Calculated properties

Crystal, Symmetry, Case, Method, Result
Pb4SSe3, Pmm2, -, HSE, calculated widest gap in the density of states around E_F 0.670 eV; calculated occupied-unoccupied gap 0.670 eV
Hf2TiGeO8, P2/m, "Nb substituting for Hf, 1 in 4", DD-RSH-CAM, calculated widest gap in the density of states around E_F 2.594 eV; calculated occupied-unoccupied gap 1.707 eV; highest spin magnetic moment among all atomic sites 0.515 Bohr magnetons